Simulation summary

[r²SCAN ΔSCF on r²SCAN+rVV10 geometries] α-cristobalite SiO2(101) with 4.9 single silanols per nm², O atom (in a molecule with no bond to the surface; bonded to H and S; donating an H bond to O) of intact adsorbed MeSO3H, coverage 0.61 per nm² (remark: not checked against measurements): core-level O 1s binding-energy shift (relative to O bonded to H and S in gaseous MeSO3H) = -1.12 eV, initial-state part of the O 1s shift (relative to O bonded to H and S in gaseous MeSO3H) = -0.24 eV, final-state (screening) part of the O 1s shift (relative to O bonded to H and S in gaseous MeSO3H) = -0.88 eV